First-principles data

According to hybrid DFT (HSE06), a defect pair of a sulfur dopant on an arsenic site and a hydrogen interstitial in ZB GaAs (charge +1, spin 1/2, about C3v symmetry, nucleus: Ga with 4 As at 2.44 to 2.45 Å, 5.86 Å from the atom with the most spin, mean of 3 alike) (remark: this charge is never the stable one; the isotropic part lacks core polarization) has a ⁶⁹Ga principal hyperfine coupling constant (smallest in magnitude) of 17.3 MHz, a gallium-69 hyperfine parameter along the principal axis of second-strongest coupling of 17.3 MHz and a principal value of A(⁶⁹Ga) with the greatest magnitude of 21.2 MHz.
According to hybrid DFT (HSE06), a defect pair of a manganese dopant on a gallium site and a silicon dopant on a gallium site in wurtzite GaN (charge +1, spin 2, about Cs symmetry, nucleus: Ga with 4 N at 1.93 to 1.95 Å, 3.23 Å from the atom with the most spin, mean of 2 alike) (remark: the isotropic part lacks core polarization) has a ⁶⁹Ga principal hyperfine coupling constant (smallest in magnitude) of 12.8 MHz, a gallium-69 hyperfine parameter along the principal axis of second-strongest coupling of 13.6 MHz and a principal value of A(⁶⁹Ga) with the greatest magnitude of 16.3 MHz.